DFT results

Ga2O3 with an amorphous structure, Ga atom (bonded to 4 O; 3.07 Å from the defect) at an O vacancy (charge +2; the missing O was bonded to 3 Ga; nearest metals Ga at 2.1 Å, Ga at 2.1 Å, Ga at 2.3 Å, Ga at 2.7 Å and Ga at 3.1 Å); r²SCAN (remark: not checked against measurements; a learned potential made the glass; without the cell's charged background, about 0.2 eV higher per unit of positive charge; with the core hole its sign may differ); initial-state Ga 1s core-level binding energy shift relative to the Ga average in the defect-free film: 0.03 eV; initial-state Ga 1s core-level binding energy shift relative to the same atom in the defect-free structure: -0.07 eV
reaction Ru(Me-amd)2(CO)2(g) + 6 Al(C2H5)3(g) → RuAl6(s) + 2 CH3CHNCH3(g) + 13 C2H4(g) + 6 C2H6(g) + 2 CO(g) + 2 NH3(g), Me-amd: N,N'-dimethylacetamidinate; RPBE//rev-vdW-DF2 (remark: this method missed its lab check, putting depositions too far uphill); ZPE-uncorrected reaction energy (electronic energies only): 2.30 eV; reaction free energy ΔG(T = 200 °C, pi = 1 bar for each gas): -9.89 eV; reaction free energy ΔG(T = 300 °C, pi = 1 bar for each gas): -12.23 eV; reaction free energy ΔG(T = 400 °C, pi = 1 bar for each gas): -14.52 eV
OH/H-terminated Si(100)-(2×1) (one of each per dimer, all OH on the same side of the dimer row), surface Si atom (bonded to O and Si, and to 2 O of the adsorbate; 0.3 Å below the adsorbate-free surface's top heavy atom) beside reacted H2O2 (split into 2 × OH (on Si)), coverage 0.85 per nm²; r2SCAN on r2SCAN+rVV10 geometries (remark: other products may be lower); Bader effective charge of silicon in the ground state: 2.40 e; final-state Bader charge of Si, including the core-hole charge: 2.15 e
dissociation of gaseous Li(OH) into Li and OH; PBE0-D3(BJ)//ωB97X-D3(BJ) (remark: not checked against measurements); dissociation energy at 0 K: 4.10 eV
single Li atom inserted into an amorphous SiCN:H network with 39 at.% H, charge 0, mean over cells; r²SCAN (remark: not checked against measurements; the glass is a bond-switching model; charge or spin leaves the guest in some cells); migration energy barrier to a distance of 10 Å, referenced to the lowest site: 1.25 eV
gas-phase dissociative ionization e⁻ + TiCp(OMe) → Ti(OMe)⁺ + Cp + 2 e⁻; PBE0-D3(BJ)//ωB97X-D3(BJ) (remark: not checked against measurements); reaction threshold energy from thermochemistry at 0 K: 10.61 eV
indium gallium zinc oxide (ZnInGaO4) (space group #160), Hf-on-Ga substitution, ordered model, charge +1; GGA-PBEsol (remark: its small supercell probably lowers the symmetry); hafnium–oxygen distance for the 3 closest oxygen neighbors: 1.97 Å; force constant k of the Hf–O stretch (3 nearest O atoms): 15.7 eV/Å²; distance from Hf to each of its 4th through 5th closest O neighbors: 2.05 Å; bond-stretching force constant k between Hf and its 4th through 5th closest O atoms: 7.8 eV/Å²
ZrCl2 + Cl⁺ dissociation channel of isolated ZrCl3⁺; ωB97M-V//ωB97X-D3(BJ) (remark: not checked against measurements); D(0 K): 10.37 eV
the reaction BC* → B* + C* on Al/Sc-terminated Al3Sc(111); harmonic transition-state theory on optB88-vdW//rev-vdW-DF2 (remark: the same calculation in rev-vdW-DF2 missed its lab check on barriers; the surface itself rearranges; an adsorbed atom has sunk below the surface); log10 kb (s⁻¹ per site, unit coverages) at 300 °C: 6.1
a-HfO2 on a-Al2O3, Al atom (bonded to 4 O at 1.73 to 1.85 Å; 2.0 Å from the defect's centre; 1.4 Å into the amorphous Al2O3 from the interface) at an O vacancy (charge +2; 0.5 Å into the amorphous Al2O3 from the interface) in a stack; HSE06 (remark: one small model of the interface; includes a wider rearrangement of the stack); q_IAO(Al) in the ground state: 1.32 e
amorphous SiO2 film on a β-Ga2O3(-201) substrate, Si atom (bonded to 4 O at 1.60 to 1.63 Å; 6.1 Å into the amorphous SiO2 from the interface) in a stack; PBEsol ΔSCF on HSE06 geometries (remark: atoms' shifts narrowly missed their lab check; one small model of the interface; the frozen core made Si's shifts 12% too large in test molecules); Si 2p binding energy shift relative to the average inside the amorphous SiO2: -0.05 eV; initial-state ΔBE(Si 2p) vs. mean line in the a-SiO2 interior: -0.02 eV; final-state contribution to the Si 2p core-level shift relative to the mean line inside the amorphous SiO2: -0.03 eV
monoclinic (P21/c) ZrO2 with Sn on 6.25% of the cation sites and uncompensated vacancies on 3.12% of the O sites, stress-free, one quasi-random Zr30Sn2O62 cell; r2SCAN+rVV10; average transverse effective charge Z*T of Sn: 3.43 e; average transverse effective charge Z*T of Zr: 5.34 e; average transverse effective charge Z*T of O: -2.69 e
gas-phase DEA reaction TaCl4(NSi2H6) + e⁻ → TaCl3(NSi2H6) + Cl⁻; PBE0-D3(BJ)//ωB97X-D3(BJ) (remark: not checked against measurements); reaction threshold energy from thermochemistry at 0 K: 0.34 eV
dissociation of cyclic CH(SiCl)CHCHCHCH* into (Cp)* + SiCl* on Si-terminated Mo3Si(110); RPBE//rev-vdW-DF2 (remark: the barrier may be far too high, as the path may not begin at the reactant's lowest pose); reaction barrier measured from the adsorbed reactant: 0.47 eV
formation of a rearranged CH3CHCH⁺ ion via e⁻ + C3H6 → CH3CHCH⁺ + H + 2e⁻ in the gas phase, parent molecule: propene; ωB97M-V//ωB97X-D3(BJ); reaction threshold energy from thermochemistry at 0 K: 11.90 eV
hydroxylated α-Al2O3(0001), with 15.3 bridging OH per nm², after replacing 5.1 OH per nm² by F, 1.37 nm² cell; r2SCAN+rVV10; back-bond scission count per cell: 0.0
cyclo[C(CH2)CHCHCHCHCH] adsorbed on Mo(110) precovered with 9.1 O per nm², 1.75 nm² cell; optB88-vdW//rev-vdW-DF2 (remark: the same calculation in rev-vdW-DF2 missed its lab check on clean surfaces; the clean surface's cell may differ in width); weakening of adsorption relative to the clean surface (positive if weaker): 1.31 eV
benzaldehyde adsorbed on TiN(111), with a full layer of NH in the places of the next N, coverage 1.08 per nm², intact; r2SCAN+rVV10 (remark: an idealized termination); net Bader charge of the adsorbate: -0.20 e; change in work function on adsorption (ΔΦ): 0.50 eV
bixbyite In2O3 (space group Ia-3), Zr on In's site next to interstitial O, charge +1, on the In site with 6 O at 2.13 to 2.23 Å, atom: O with 1 O at 1.48 Å, 1 Zr at 2.09 Å and 1 In at 2.13 Å, part of the defect; PBEsol ΔSCF on r2SCAN geometries (remark: such values missed their lab check); binding-energy shift of the O 1s photoemission peak from its position in the defect-free material: 2.47 eV
substitutional fluorine impurity (F_O) in amorphous In-Ga-Zn-O of composition In:Ga:Zn = 3:1:1, at an O site originally bonded to In at 2.03 Å, In at 2.06 Å, In at 2.09 Å; DD-PBE0 (remark: a learned potential made the glass; not checked against measurements; one site in one model; includes a lasting rearrangement of the glass); (+1/−1) level's depth below the conduction band minimum: -0.94 eV
pseudomorphic Nb film on Ag(111), 2 monolayers; r2SCAN+rVV10; WF: 4.71 eV; d_min(first layer–Ag_sub): 2.96 Å; mean Bader charge per first-layer atom: 0.27 e; layer-resolved Hirshfeld spin moment per atom of the top layer, absolute value: 0.00 μ_B; top-layer εd relative to EF: 0.86 eV
gallium nitride (GaN), N self-interstitial, charge +1, Cs symmetry; HSE06 at r2SCAN's lattice; d(N–N) at the defect: 1.256 Å
monolayer of SnTe isostructural with SnS, at -2% strain along the armchair axis with the other axis held, relaxed from a polar start; r²SCAN (remark: not checked against measurements); valence band edge Ev relative to the vacuum above the top surface: -4.186 eV; E_CBM − E_vac (top side): -3.247 eV
SiH2Cl2(ads) on Si0.5Ge0.5(100)-(2×1)-Cl, with two Cl per dimer, one on each atom, coverage 0.82 per nm², intact; r2SCAN+rVV10 (remark: one random arrangement of the alloy); smallest interatomic distance between non-bonded adsorbate Si and surface Cl atoms: 3.49 Å; largest change in Si-H bond length on adsorption: -0.004 Å; largest change in Si-Cl bond length on adsorption: 0.004 Å